DFT results

[LAK on r2SCAN geometries] amorphous Ga-Zn oxide (Ga:Zn = 1:5), Zn atom (bonded to 4 O at 1.89 to 2.11 Å), defect-free, quenched sample 6 (remark: such values missed their lab check; a learned potential made the glass): ⁶⁷Zn quadrupole coupling constant (C_Q) = 42.6 MHz